Relaxed structures from a DFT study of Ni substituting for Al at the metastable form of the coincidence interface of RuAl(110) with O-terminated α-quartz SiO2(0001)

They can include metastable forms and reference structures, such as a clean host or a free molecule. Learned potentials proposed many of the starting structures, and made any amorphous part.

A periodic cell (Al65NiO72Ru66Si30, net moment 4.9 μB), relaxed in r2SCAN with the first 38 atoms held:
234
Lattice="0 8.4365 0 -14.9137 0 0 -0.3775 -0.368 24.6038" pbc="T T T"
Si -12.149 1.539 21.187
Si -7.109 1.477 21.15
Si -4.589 5.694 21.161
Si -9.642 5.775 21.164
Si -2.191 1.655 21.312
Si -14.53 5.957 21.252
O -5.841 2.028 22.003
O -3.254 6.054 22.018
O -13.243 0.809 22.143
O -10.845 1.827 22.109
O -10.687 4.999 22.146
O -5.65 5.104 22.238
O -13.221 6.101 22.187
O -8.434 6.204 22.179
O -8.008 0.705 22.294
O -0.905 1.721 22.322
O -3.345 1.263 22.426
O -0.666 5.483 22.448
Al -5.066 1.272 23.49
Al -14.29 1.354 23.508
Al -2.251 5.518 23.451
Ru -9.938 3.483 23.61
Ru -6.444 3.463 23.625
Al -11.145 5.762 23.739
Ru -9.379 7.643 23.668
Ru -12.75 7.711 23.694
Ru -3.587 7.673 23.72
Al -10.987 1.09 23.755
Al -8.199 1.656 23.828
Ru -0.695 3.489 23.822
Al -8.128 5.328 23.751
Al -14.022 5.457 23.793
Ru -6.732 7.784 23.785
Al -2.129 1.328 23.922
Ru -3.637 3.45 23.909
Al -5.231 5.747 23.873
Ru -0.716 7.587 23.914
Ru -12.616 3.34 23.998
Ru -6.235 1.715 1.111
Ru -12.245 1.821 1.059
Ru -3.235 5.905 1.115
Ru -9.241 5.957 1.143
Ru -9.254 1.726 1.189
Ru -0.245 1.703 1.209
Ru -3.334 1.761 1.192
Al -7.756 3.843 1.173
Ru -12.213 5.905 1.17
Ru -6.294 5.966 1.186
Ru -0.339 6.006 1.152
Al -10.738 8.05 1.159
Al -4.748 8.052 1.209
Al -1.735 3.816 1.308
Al -13.832 3.887 1.347
Al -10.618 3.866 1.327
Al -4.843 3.866 1.264
Al -13.652 8.06 1.264
Al -7.775 8.065 1.265
Al -1.852 8.104 1.287
Al -13.683 1.73 3.332
Al -10.758 1.744 3.308
Al -7.724 1.713 3.298
Al -4.802 1.744 3.319
Al -1.789 1.722 3.312
Ru -12.225 3.847 3.345
Ru -3.276 3.833 3.332
Ru -6.29 3.854 3.32
Al -10.714 5.943 3.304
Al -4.739 5.944 3.27
Al -13.724 5.956 3.309
Al -7.787 5.974 3.299
Al -1.793 5.959 3.308
Ru -12.207 8.055 3.305
Ru -9.267 8.073 3.31
Ru -6.247 8.054 3.319
Ru -3.291 8.065 3.326
Ru -0.284 8.06 3.335
Ru -9.207 3.827 3.357
Ru -0.307 3.836 3.397
Ru -3.286 1.739 5.43
Ru -0.284 1.738 5.433
Ru -9.248 1.75 5.436
Al -4.749 3.843 5.411
Ru -12.219 5.946 5.424
Ru -9.246 5.93 5.441
Ru -6.252 5.947 5.377
Ru -3.255 5.944 5.416
Ru -0.306 5.931 5.424
Al -13.715 8.05 5.439
Al -10.74 8.056 5.419
Al -7.763 8.066 5.403
Al -4.742 8.063 5.417
Al -1.784 8.063 5.429
Ru -12.224 1.722 5.455
Ru -6.249 1.746 5.453
Al -13.686 3.836 5.488
Al -10.764 3.836 5.458
Al -7.734 3.84 5.474
Al -1.807 3.83 5.493
Al -4.758 5.964 7.409
Al -13.728 1.721 7.548
Al -7.734 1.727 7.524
Al -1.8 1.73 7.484
Al -13.743 5.94 7.469
Al -10.739 5.934 7.538
Al -7.687 5.966 7.47
Ru -9.278 8.046 7.516
Ru -6.204 8.082 7.482
Al -10.76 1.733 7.553
Al -4.724 1.731 7.594
Ru -9.215 3.838 7.606
Ru -6.203 3.832 7.583
Ru -3.28 3.844 7.627
Ru -0.313 3.826 7.601
Al -1.772 5.934 7.577
Ru -12.229 8.035 7.555
Ru -0.317 8.043 7.551
Ru -3.249 8.055 7.551
Ru -12.225 3.846 7.652
Al -7.733 8.064 9.351
Al -13.732 8.091 9.539
Ru -7.684 3.948 9.628
Ru -3.402 5.951 9.61
Al -4.698 8.165 9.614
Ru -9.271 1.689 9.672
Ru -0.413 1.695 9.704
Al -13.831 3.737 9.707
Al -10.575 3.819 9.739
Ni -1.775 3.973 9.672
Ru -12.357 5.898 9.735
Ru -9.149 5.979 9.699
Ru -6.09 6.01 9.65
Al -10.854 8.033 9.653
Al -1.801 7.976 9.673
Ru -12.259 1.707 9.805
Ru -6.268 1.731 9.788
Ru -3.125 1.779 9.779
Al -4.759 3.784 9.752
Ru -0.197 5.956 9.755
Ru -10.725 5.889 11.545
Ru -6.828 8.257 11.533
Al -1.916 5.665 11.639
Ru -9.15 8.018 11.572
Al -7.841 2.459 11.678
Al -1.423 2.762 11.702
Ru -12.128 3.701 11.675
Al -13.991 1.281 11.815
Al -4.607 1.613 11.805
Ru -10.749 1.771 11.795
Al -7.191 5.692 11.875
Al -13.491 6.391 12.101
O -2.217 4.102 12.703
O -14.403 8.11 12.748
O -4.953 0.148 12.777
O -7.388 4.164 12.756
O -13.563 4.744 12.932
O -14.863 2.471 13.018
O -1.739 6.748 12.991
O -10.306 0.259 13.089
O -8.963 2.398 13.113
O -4.492 2.814 13.053
O -12.026 6.738 13.127
O -6.688 6.74 13.255
Si -3.412 3.697 13.801
Si -0.773 7.733 13.771
Si -14.036 3.572 13.953
Si -8.349 3.615 13.973
Si -5.823 7.913 13.977
Si -11.219 7.771 14.057
O -1.624 0.546 14.372
O -9.431 4.676 14.52
O -4.111 4.987 14.454
O -6.822 0.572 14.635
O -12.265 0.283 14.832
O -12.842 2.828 14.792
O -2.651 2.885 14.972
O -14.942 4.355 15.035
O -14.966 7.015 15.034
O -10.225 7.074 15.128
O -7.437 3.099 15.199
O -4.904 7.347 15.172
Si -2.046 1.536 15.59
Si -12.252 1.623 15.725
Si -9.586 5.734 15.748
Si -4.428 5.914 15.733
Si -7.023 1.656 15.807
Si -14.601 5.701 15.873
O -10.746 1.895 16.267
O -13.039 5.787 16.279
O -0.727 1.909 16.436
O -8.128 5.976 16.394
O -3.135 0.926 16.621
O -5.64 1.844 16.608
O -3.065 6.131 16.563
O -5.582 5.286 16.687
O -8.222 1.163 16.766
O -10.58 5.171 16.897
O -13.178 1.339 17.016
O -0.544 5.618 17.226
Si -9.675 1.433 17.41
Si -4.453 1.232 17.508
Si -12.04 5.485 17.517
Si -6.998 5.489 17.453
Si -14.658 1.481 17.632
Si -2.068 5.664 17.73
O -10.097 0.044 18.126
O -4.908 -0.16 18.177
O -7.428 4.104 18.178
O -2.471 4.194 18.239
O -15.177 0.091 18.271
O -12.565 4.188 18.321
O -9.577 2.614 18.51
O -11.999 6.742 18.535
O -6.883 6.632 18.592
O -4.167 2.285 18.706
O -14.622 2.6 18.798
O -2.104 6.721 18.951
Si -8.508 3.561 19.268
Si -5.927 7.717 19.298
Si -11.041 7.826 19.265
Si -3.412 3.537 19.363
Si -13.573 3.64 19.456
Si -1.122 7.884 19.475
O -6.793 0.482 19.921
O -11.91 0.581 19.911
O -4.425 4.643 19.939
O -9.25 4.822 19.927
O -14.427 4.846 20.102
O -2.065 0.551 20.168
O -7.825 2.748 20.471
O -10.22 7.118 20.46
O -5.103 7.072 20.511
O -12.74 2.939 20.638
O -2.5 3.066 20.621
O -15.02 7.334 20.598

A periodic cell (Al65NiO72Ru66Si30, net moment 4.8 μB), relaxed in r2SCAN with the first 38 atoms held:
234
Lattice="0 8.4365 0 -14.9137 0 0 -0.3775 -0.368 24.6038" pbc="T T T"
Si -12.149 1.539 21.187
Si -7.109 1.477 21.15
Si -4.589 5.694 21.161
Si -9.642 5.775 21.164
Si -2.191 1.655 21.312
Si -14.53 5.957 21.252
O -5.841 2.028 22.003
O -3.254 6.054 22.018
O -13.243 0.809 22.143
O -10.845 1.827 22.109
O -10.687 4.999 22.146
O -5.65 5.104 22.238
O -13.221 6.101 22.187
O -8.434 6.204 22.179
O -8.008 0.705 22.294
O -0.905 1.721 22.322
O -3.345 1.263 22.426
O -0.666 5.483 22.448
Al -5.066 1.272 23.49
Al -14.29 1.354 23.508
Al -2.251 5.518 23.451
Ru -9.938 3.483 23.61
Ru -6.444 3.463 23.625
Al -11.145 5.762 23.739
Ru -9.379 7.643 23.668
Ru -12.75 7.711 23.694
Ru -3.587 7.673 23.72
Al -10.987 1.09 23.755
Al -8.199 1.656 23.828
Ru -0.695 3.489 23.822
Al -8.128 5.328 23.751
Al -14.022 5.457 23.793
Ru -6.732 7.784 23.785
Al -2.129 1.328 23.922
Ru -3.637 3.45 23.909
Al -5.231 5.747 23.873
Ru -0.716 7.587 23.914
Ru -12.616 3.34 23.998
Ru -6.236 1.716 1.111
Ru -12.246 1.822 1.059
Ru -3.236 5.908 1.116
Ru -9.242 5.96 1.143
Ru -9.257 1.728 1.19
Ru -0.244 1.702 1.209
Ru -3.335 1.763 1.191
Al -7.76 3.844 1.173
Ru -12.215 5.908 1.172
Ru -6.296 5.968 1.186
Ru -0.338 6.01 1.154
Al -10.738 8.051 1.162
Al -4.749 8.054 1.208
Al -1.734 3.819 1.307
Al -13.832 3.89 1.347
Al -10.62 3.87 1.325
Al -4.844 3.869 1.261
Al -13.652 8.061 1.266
Al -7.777 8.068 1.267
Al -1.853 8.106 1.287
Al -13.683 1.736 3.332
Al -10.762 1.746 3.311
Al -7.727 1.717 3.297
Al -4.802 1.748 3.318
Al -1.791 1.728 3.309
Ru -3.28 3.838 3.326
Ru -12.224 3.85 3.347
Ru -6.293 3.858 3.315
Al -10.718 5.947 3.305
Al -4.74 5.948 3.269
Al -13.727 5.957 3.317
Al -7.789 5.977 3.3
Al -1.792 5.96 3.312
Ru -12.211 8.057 3.309
Ru -9.27 8.076 3.313
Ru -6.247 8.058 3.321
Ru -3.291 8.069 3.325
Ru -0.285 8.065 3.333
Ru -9.212 3.831 3.356
Ru -0.306 3.839 3.397
Ru -6.252 1.749 5.449
Ru -3.285 1.738 5.425
Ru -0.286 1.73 5.43
Ru -9.25 1.753 5.434
Al -4.758 3.851 5.4
Ru -9.251 5.936 5.439
Ru -12.221 5.959 5.436
Ru -6.253 5.957 5.377
Ru -3.26 5.961 5.414
Ru -0.311 5.953 5.434
Al -10.748 8.063 5.43
Al -7.77 8.071 5.408
Al -4.739 8.071 5.421
Al -1.777 8.069 5.441
Ru -12.232 1.716 5.464
Al -13.684 3.843 5.477
Al -10.77 3.838 5.455
Al -7.737 3.846 5.463
Al -1.808 3.841 5.471
Al -13.72 8.053 5.453
Al -4.751 5.976 7.429
Al -10.765 1.734 7.547
Al -7.738 1.728 7.521
Al -1.798 1.746 7.475
Ru -3.319 3.852 7.549
Al -13.751 5.939 7.485
Al -10.742 5.946 7.53
Al -7.696 5.976 7.464
Ru -9.298 8.054 7.524
Ru -6.203 8.087 7.478
Al -13.737 1.734 7.56
Al -4.729 1.738 7.6
Ru -9.215 3.84 7.593
Ru -6.227 3.837 7.572
Ru -0.29 3.836 7.552
Al -1.781 5.958 7.587
Ru -12.279 8.043 7.614
Ru -3.23 8.072 7.556
Ru -0.278 8.058 7.614
Ru -12.214 3.849 7.657
Al -7.732 8.069 9.348
Al -1.805 3.975 9.492
Ru -7.706 3.964 9.626
Ru -6.107 6.014 9.645
Al -4.697 8.172 9.603
Ru -9.273 1.68 9.66
Ru -0.424 1.706 9.725
Al -13.821 3.763 9.687
Al -10.541 3.821 9.731
Al -4.786 3.783 9.717
Ru -12.329 5.895 9.704
Ru -9.16 5.998 9.69
Ru -3.421 5.964 9.688
Al -10.917 8.048 9.698
Al -1.764 7.951 9.698
Ni -13.713 8.069 9.722
Ru -12.28 1.73 9.793
Ru -6.279 1.725 9.784
Ru -3.113 1.771 9.808
Ru -0.189 5.946 9.8
Ru -10.75 5.895 11.523
Ru -6.829 8.233 11.537
Ru -12.12 3.721 11.649
Ru -9.153 8.032 11.562
Al -7.84 2.462 11.66
Al -1.866 5.714 11.69
Al -13.958 1.145 11.769
Al -4.63 1.632 11.8
Ru -10.76 1.777 11.776
Al -1.328 2.673 11.81
Al -7.046 5.651 11.897
Al -13.542 6.41 12.042
O -2.166 4.078 12.677
O -4.956 0.165 12.776
O -7.353 4.145 12.769
O -14.428 8.078 12.798
O -13.528 4.733 12.915
O -14.801 2.433 13.028
O -4.463 2.824 13.05
O -10.309 0.27 13.08
O -8.969 2.409 13.086
O -1.775 6.74 13.084
O -12.049 6.761 13.074
O -6.65 6.724 13.277
Si -3.379 3.71 13.785
Si -0.785 7.73 13.831
Si -13.993 3.568 13.946
Si -8.345 3.607 13.965
Si -11.232 7.768 14.027
Si -5.8 7.917 13.984
O -1.622 0.573 14.386
O -4.082 5.005 14.426
O -9.425 4.671 14.506
O -6.816 0.557 14.645
O -12.268 0.277 14.823
O -12.803 2.833 14.796
O -2.626 2.914 14.973
O -14.915 4.36 15.01
O -14.993 7.03 15.109
O -10.239 7.058 15.093
O -7.452 3.08 15.2
O -4.861 7.363 15.17
Si -2.037 1.564 15.605
Si -12.236 1.613 15.721
Si -9.583 5.733 15.729
Si -4.402 5.919 15.717
Si -7.02 1.646 15.812
Si -14.592 5.687 15.887
O -10.729 1.876 16.262
O -13.028 5.781 16.278
O -0.713 1.927 16.447
O -8.123 5.98 16.371
O -3.127 0.956 16.633
O -5.635 1.851 16.606
O -3.038 6.114 16.553
O -5.572 5.296 16.66
O -8.208 1.145 16.779
O -10.567 5.175 16.89
O -13.166 1.336 17.012
O -0.527 5.558 17.243
Si -9.662 1.427 17.415
Si -6.99 5.497 17.431
Si -4.454 1.24 17.514
Si -12.027 5.484 17.515
Si -14.643 1.481 17.635
Si -2.054 5.645 17.731
O -10.088 0.045 18.137
O -4.903 -0.158 18.173
O -7.42 4.115 18.167
O -2.481 4.184 18.243
O -15.169 0.091 18.269
O -12.549 4.189 18.326
O -9.565 2.621 18.5
O -11.992 6.743 18.53
O -6.876 6.638 18.571
O -4.183 2.284 18.722
O -14.604 2.597 18.804
O -2.091 6.718 18.939
Si -8.497 3.568 19.26
Si -5.925 7.718 19.292
Si -11.04 7.827 19.268
Si -3.42 3.535 19.371
Si -13.561 3.643 19.459
Si -1.118 7.886 19.471
O -6.792 0.479 19.922
O -11.913 0.581 19.91
O -4.43 4.643 19.941
O -9.243 4.825 19.925
O -14.422 4.847 20.102
O -2.061 0.553 20.164
O -7.816 2.75 20.462
O -10.224 7.118 20.465
O -5.103 7.069 20.505
O -12.732 2.944 20.644
O -2.502 3.067 20.626
O -15.02 7.334 20.597

A periodic cell (Al65NiO72Ru66Si30, net moment 2.2 μB), relaxed in r2SCAN with the first 38 atoms held:
234
Lattice="0 8.4365 0 -14.9137 0 0 -0.3775 -0.368 24.6038" pbc="T T T"
Si -12.149 1.539 21.187
Si -7.109 1.477 21.15
Si -4.589 5.694 21.161
Si -9.642 5.775 21.164
Si -2.191 1.655 21.312
Si -14.53 5.957 21.252
O -5.841 2.028 22.003
O -3.254 6.054 22.018
O -13.243 0.809 22.143
O -10.845 1.827 22.109
O -10.687 4.999 22.146
O -5.65 5.104 22.238
O -13.221 6.101 22.187
O -8.434 6.204 22.179
O -8.008 0.705 22.294
O -0.905 1.721 22.322
O -3.345 1.263 22.426
O -0.666 5.483 22.448
Al -5.066 1.272 23.49
Al -14.29 1.354 23.508
Al -2.251 5.518 23.451
Ru -9.938 3.483 23.61
Ru -6.444 3.463 23.625
Al -11.145 5.762 23.739
Ru -9.379 7.643 23.668
Ru -12.75 7.711 23.694
Ru -3.587 7.673 23.72
Al -10.987 1.09 23.755
Al -8.199 1.656 23.828
Ru -0.695 3.489 23.822
Al -8.128 5.328 23.751
Al -14.022 5.457 23.793
Ru -6.732 7.784 23.785
Al -2.129 1.328 23.922
Ru -3.637 3.45 23.909
Al -5.231 5.747 23.873
Ru -0.716 7.587 23.914
Ru -12.616 3.34 23.998
Ru -6.239 1.714 1.112
Ru -12.248 1.82 1.058
Ru -3.24 5.906 1.115
Ru -9.244 5.956 1.143
Ru -9.259 1.725 1.19
Ru -0.248 1.701 1.208
Ru -3.339 1.76 1.19
Al -7.762 3.842 1.173
Ru -12.217 5.904 1.17
Ru -6.298 5.965 1.185
Ru -0.343 6.007 1.15
Al -10.741 8.049 1.158
Al -4.755 8.052 1.208
Al -1.739 3.816 1.306
Al -13.837 3.887 1.344
Al -10.622 3.866 1.326
Al -4.847 3.866 1.261
Al -13.654 8.059 1.265
Al -7.78 8.065 1.265
Al -1.857 8.104 1.284
Al -13.691 1.727 3.331
Al -10.766 1.746 3.311
Al -7.733 1.711 3.299
Al -4.81 1.742 3.32
Al -1.8 1.723 3.308
Ru -12.235 3.846 3.343
Ru -3.288 3.832 3.328
Ru -6.297 3.853 3.316
Al -10.722 5.937 3.304
Al -4.746 5.944 3.269
Al -13.736 5.957 3.309
Al -7.795 5.972 3.3
Al -1.804 5.955 3.308
Ru -12.21 8.052 3.306
Ru -9.277 8.072 3.311
Ru -6.257 8.052 3.321
Ru -3.3 8.064 3.32
Ru -0.295 8.06 3.329
Ru -9.215 3.825 3.357
Ru -0.313 3.834 3.393
Ru -9.257 1.739 5.439
Ru -3.297 1.73 5.427
Ru -0.3 1.731 5.424
Al -10.777 3.83 5.448
Al -4.767 3.841 5.407
Ru -9.26 5.932 5.439
Ru -6.259 5.947 5.376
Ru -0.324 5.938 5.419
Ru -12.232 5.952 5.426
Ru -3.273 5.951 5.417
Al -13.731 8.05 5.434
Al -10.748 8.055 5.429
Al -7.782 8.061 5.411
Al -4.75 8.062 5.414
Al -1.797 8.062 5.431
Ru -12.241 1.713 5.458
Ru -6.264 1.741 5.452
Al -13.692 3.835 5.477
Al -7.747 3.837 5.462
Al -1.82 3.832 5.473
Al -7.703 5.966 7.448
Al -4.763 5.96 7.441
Al -10.778 1.734 7.542
Al -7.753 1.714 7.522
Al -1.806 1.737 7.486
Al -13.767 5.946 7.451
Al -10.752 5.923 7.529
Ru -6.217 8.073 7.473
Al -13.754 1.717 7.55
Al -4.745 1.73 7.603
Ru -9.232 3.83 7.594
Ru -6.247 3.829 7.581
Ru -3.326 3.838 7.556
Ru -0.295 3.83 7.552
Al -1.802 5.942 7.596
Ru -12.226 8.038 7.583
Ru -9.328 8.036 7.571
Ru -0.327 8.043 7.551
Ru -3.26 8.058 7.552
Ru -12.229 3.841 7.655
Al -7.705 8.057 9.359
Al -1.803 3.959 9.501
Al -13.754 8.082 9.546
Ru -7.744 3.941 9.618
Al -4.718 8.153 9.604
Ru -9.312 1.621 9.652
Al -13.811 3.703 9.684
Al -10.562 3.804 9.739
Al -4.805 3.77 9.708
Ru -12.375 5.893 9.679
Ru -3.426 5.943 9.711
Ru -9.168 6.009 9.662
Ru -6.138 5.992 9.662
Al -1.802 7.934 9.669
Ni -10.856 7.956 9.704
Ru -12.253 1.663 9.781
Ru -6.301 1.714 9.784
Ru -0.446 1.705 9.784
Ru -3.139 1.756 9.803
Ru -0.177 5.923 9.83
Ru -10.773 5.934 11.463
Ru -9.134 8.065 11.519
Al -7.873 2.394 11.64
Ru -12.13 3.722 11.642
Ru -6.83 8.188 11.575
Al -1.857 5.728 11.7
Al -13.872 1.273 11.849
Al -4.667 1.636 11.796
Ru -10.814 1.77 11.786
Al -1.299 2.696 11.849
Al -6.737 5.561 11.958
Al -13.519 6.378 12.104
O -2.158 4.093 12.696
O -4.957 0.181 12.802
O -7.307 4.112 12.763
O -14.38 8.115 12.78
O -4.461 2.843 13.033
O -13.512 4.748 12.969
O -10.284 0.259 13.059
O -8.983 2.426 13.07
O -14.79 2.463 13.089
O -12.015 6.761 13.076
O -1.731 6.762 13.083
O -6.583 6.691 13.318
Si -3.38 3.714 13.789
Si -0.741 7.763 13.815
Si -8.326 3.607 13.947
Si -13.977 3.592 14.004
Si -11.202 7.777 14.025
Si -5.775 7.921 14.016
O -1.594 0.593 14.378
O -4.085 5.014 14.424
O -9.39 4.689 14.488
O -6.826 0.53 14.668
O -12.238 0.296 14.811
O -12.793 2.854 14.852
O -2.635 2.913 14.978
O -14.913 4.385 15.052
O -14.948 7.06 15.094
O -10.216 7.068 15.096
O -7.452 3.066 15.191
O -4.826 7.381 15.199
Si -2.022 1.569 15.605
Si -12.219 1.611 15.74
Si -9.564 5.735 15.722
Si -4.389 5.921 15.728
Si -7.014 1.642 15.819
Si -14.575 5.726 15.902
O -10.713 1.872 16.28
O -13.009 5.803 16.283
O -0.699 1.937 16.446
O -8.11 5.983 16.375
O -3.107 0.951 16.634
O -5.614 1.849 16.589
O -3.022 6.098 16.557
O -5.563 5.297 16.662
O -8.188 1.154 16.807
O -10.554 5.168 16.875
O -13.157 1.307 17.019
O -0.508 5.617 17.259
Si -9.648 1.429 17.433
Si -6.98 5.499 17.436
Si -4.438 1.243 17.509
Si -12.007 5.484 17.513
Si -14.634 1.479 17.636
Si -2.039 5.654 17.743
O -4.891 -0.147 18.18
O -10.071 0.045 18.152
O -7.413 4.117 18.171
O -15.175 0.095 18.27
O -12.539 4.19 18.319
O -2.444 4.188 18.256
O -9.562 2.626 18.513
O -11.969 6.737 18.535
O -6.864 6.643 18.57
O -4.169 2.3 18.706
O -14.591 2.599 18.799
O -2.102 6.725 18.951
Si -8.49 3.574 19.265
Si -5.917 7.724 19.294
Si -11.031 7.829 19.276
Si -3.406 3.543 19.369
Si -13.551 3.647 19.456
Si -1.12 7.889 19.474
O -6.791 0.483 19.919
O -11.913 0.581 19.909
O -4.42 4.65 19.933
O -9.24 4.833 19.921
O -14.414 4.85 20.098
O -2.064 0.557 20.162
O -7.811 2.756 20.467
O -10.221 7.124 20.478
O -5.102 7.072 20.509
O -12.726 2.946 20.642
O -2.502 3.069 20.631
O -15.02 7.334 20.597

A periodic cell (Al65NiO72Ru66Si30, net moment 1.4 μB), relaxed in r2SCAN with the first 38 atoms held:
234
Lattice="0 8.4365 0 -14.9137 0 0 -0.3775 -0.368 24.6038" pbc="T T T"
Si -12.149 1.539 21.187
Si -7.109 1.477 21.15
Si -4.589 5.694 21.161
Si -9.642 5.775 21.164
Si -2.191 1.655 21.312
Si -14.53 5.957 21.252
O -5.841 2.028 22.003
O -3.254 6.054 22.018
O -13.243 0.809 22.143
O -10.845 1.827 22.109
O -10.687 4.999 22.146
O -5.65 5.104 22.238
O -13.221 6.101 22.187
O -8.434 6.204 22.179
O -8.008 0.705 22.294
O -0.905 1.721 22.322
O -3.345 1.263 22.426
O -0.666 5.483 22.448
Al -5.066 1.272 23.49
Al -14.29 1.354 23.508
Al -2.251 5.518 23.451
Ru -9.938 3.483 23.61
Ru -6.444 3.463 23.625
Al -11.145 5.762 23.739
Ru -9.379 7.643 23.668
Ru -12.75 7.711 23.694
Ru -3.587 7.673 23.72
Al -10.987 1.09 23.755
Al -8.199 1.656 23.828
Ru -0.695 3.489 23.822
Al -8.128 5.328 23.751
Al -14.022 5.457 23.793
Ru -6.732 7.784 23.785
Al -2.129 1.328 23.922
Ru -3.637 3.45 23.909
Al -5.231 5.747 23.873
Ru -0.716 7.587 23.914
Ru -12.616 3.34 23.998
Ru -6.237 1.715 1.113
Ru -12.245 1.82 1.059
Ru -3.238 5.906 1.117
Ru -9.241 5.957 1.145
Ru -9.255 1.727 1.191
Ru -0.246 1.701 1.209
Ru -3.336 1.761 1.192
Al -7.758 3.842 1.175
Ru -12.214 5.905 1.171
Ru -6.297 5.965 1.187
Ru -0.34 6.006 1.153
Al -10.738 8.049 1.158
Al -4.751 8.053 1.206
Al -1.736 3.817 1.305
Al -13.833 3.887 1.343
Al -10.619 3.867 1.323
Al -4.845 3.867 1.262
Al -13.653 8.059 1.26
Al -7.777 8.066 1.263
Al -1.854 8.103 1.285
Al -13.685 1.73 3.33
Al -10.76 1.743 3.312
Al -7.727 1.717 3.304
Al -4.805 1.743 3.321
Al -1.791 1.723 3.31
Ru -12.226 3.848 3.339
Ru -3.28 3.834 3.327
Ru -6.29 3.854 3.321
Al -10.716 5.943 3.306
Al -4.744 5.943 3.273
Al -13.73 5.956 3.312
Al -7.788 5.97 3.306
Al -1.794 5.957 3.313
Ru -12.21 8.055 3.299
Ru -9.266 8.073 3.309
Ru -6.251 8.054 3.317
Ru -3.296 8.065 3.321
Ru -0.286 8.061 3.328
Ru -9.214 3.826 3.357
Ru -0.307 3.836 3.391
Ru -9.249 1.738 5.446
Ru -3.286 1.731 5.425
Ru -0.287 1.73 5.428
Al -10.761 3.833 5.448
Al -4.758 3.841 5.4
Ru -12.223 5.943 5.424
Ru -9.251 5.94 5.446
Ru -6.256 5.95 5.389
Ru -0.308 5.941 5.43
Ru -3.263 5.951 5.416
Al -13.714 8.049 5.438
Al -10.757 8.056 5.407
Al -7.762 8.063 5.404
Al -4.75 8.062 5.416
Al -1.786 8.063 5.422
Ru -12.23 1.722 5.454
Ru -6.253 1.736 5.459
Al -13.686 3.836 5.475
Al -7.742 3.838 5.463
Al -1.806 3.834 5.474
Al -4.759 5.968 7.433
Al -10.763 1.733 7.549
Al -7.731 1.715 7.54
Al -1.798 1.743 7.487
Al -13.739 5.944 7.49
Al -10.745 5.938 7.531
Al -7.696 5.976 7.482
Ru -0.325 8.046 7.546
Ru -9.283 8.051 7.517
Ru -6.225 8.077 7.516
Ru -3.253 8.062 7.539
Al -13.732 1.717 7.563
Al -4.734 1.73 7.596
Ru -12.21 3.837 7.638
Ru -9.218 3.843 7.6
Ru -6.233 3.835 7.572
Ru -3.321 3.84 7.551
Ru -0.278 3.831 7.552
Al -1.791 5.942 7.591
Ru -12.227 8.039 7.559
Ni -7.768 8.045 9.379
Al -1.796 3.966 9.493
Al -13.751 8.073 9.542
Ru -7.694 3.951 9.628
Al -4.664 8.177 9.608
Ru -9.257 1.681 9.656
Al -13.781 3.747 9.689
Al -10.577 3.813 9.736
Al -4.796 3.778 9.718
Ru -12.31 5.895 9.734
Ru -3.44 5.949 9.686
Ru -9.163 6.002 9.688
Ru -6.119 6.044 9.652
Al -10.853 8.04 9.67
Al -1.794 7.952 9.666
Ru -12.253 1.697 9.805
Ru -6.273 1.714 9.783
Ru -0.422 1.719 9.77
Ru -3.122 1.773 9.815
Ru -0.198 5.931 9.818
Ru -6.714 8.192 11.433
Ru -9.114 8 11.529
Ru -10.701 5.853 11.562
Al -7.85 2.432 11.665
Ru -12.098 3.663 11.689
Al -1.898 5.723 11.693
Al -13.913 1.272 11.846
Al -4.631 1.642 11.804
Ru -10.715 1.734 11.788
Al -1.353 2.681 11.832
Al -7.339 5.718 11.866
Al -13.5 6.352 12.085
O -2.189 4.09 12.687
O -7.419 4.169 12.739
O -5.028 0.172 12.776
O -14.392 8.121 12.77
O -13.513 4.72 12.949
O -10.258 0.211 13.075
O -8.939 2.358 13.121
O -14.831 2.457 13.079
O -4.472 2.807 13.077
O -12.026 6.737 13.1
O -1.738 6.76 13.071
O -6.739 6.746 13.245
Si -3.392 3.709 13.8
Si -0.748 7.76 13.803
Si -14.003 3.58 13.989
Si -8.35 3.599 13.967
Si -11.207 7.756 14.037
Si -5.874 7.903 13.983
O -1.608 0.584 14.373
O -4.091 5.005 14.436
O -9.446 4.644 14.522
O -6.86 0.563 14.648
O -12.237 0.296 14.803
O -12.823 2.839 14.843
O -2.623 2.918 14.982
O -14.927 4.388 15.036
O -10.239 7.045 15.124
O -14.948 7.06 15.079
O -7.427 3.102 15.194
O -4.922 7.346 15.157
Si -2.031 1.563 15.601
Si -12.235 1.607 15.736
Si -9.589 5.712 15.744
Si -4.426 5.919 15.72
Si -7.023 1.661 15.813
Si -14.591 5.725 15.892
O -10.734 1.882 16.283
O -13.029 5.796 16.295
O -0.71 1.925 16.448
O -8.127 5.962 16.378
O -3.125 0.942 16.62
O -5.627 1.844 16.592
O -3.066 6.14 16.557
O -5.578 5.282 16.673
O -8.207 1.179 16.793
O -10.572 5.157 16.907
O -13.169 1.296 17.017
O -0.546 5.623 17.236
Si -9.665 1.433 17.431
Si -6.995 5.487 17.441
Si -4.448 1.237 17.504
Si -12.029 5.481 17.527
Si -14.645 1.469 17.637
Si -2.073 5.668 17.727
O -10.081 0.041 18.142
O -4.903 -0.155 18.172
O -7.424 4.106 18.176
O -2.478 4.198 18.232
O -15.184 0.085 18.269
O -12.559 4.184 18.327
O -9.579 2.619 18.524
O -11.987 6.738 18.545
O -6.879 6.637 18.572
O -4.171 2.288 18.704
O -14.603 2.587 18.803
O -2.115 6.722 18.952
Si -8.502 3.566 19.27
Si -5.926 7.718 19.291
Si -11.036 7.827 19.274
Si -3.412 3.539 19.362
Si -13.567 3.638 19.462
Si -1.129 7.882 19.475
O -6.792 0.482 19.92
O -11.911 0.584 19.908
O -4.425 4.641 19.941
O -9.245 4.83 19.924
O -14.427 4.844 20.102
O -2.068 0.55 20.168
O -7.819 2.752 20.472
O -10.221 7.123 20.473
O -5.104 7.068 20.503
O -12.736 2.944 20.648
O -2.496 3.064 20.616
O -15.024 7.331 20.596
